Computed values

## indium phosphide (InP), interstitial chromium atom (Cr_i)
DD-RSH-CAM results
r_min(Cr–P), charge state q = +2: 2.48 Å
r_min(Cr–P), charge state q = +1: 2.56 Å

## zinc-blende GaP in F-43m, Cr on Ga's site
DFT-HSE06 results
r_min(Cr–P), charge state q = +1: 2.33 Å
Δr(Cr) from the lattice site, q = +1: 0.09 Å
r_min(Cr–P), charge state q = 0: 2.35 Å
Δr(Cr) from the lattice site, q = 0: 0.06 Å
r_min(Cr–P), charge state q = -1: 2.37 Å
Δr(Cr) from the lattice site, q = -1: 0.01 Å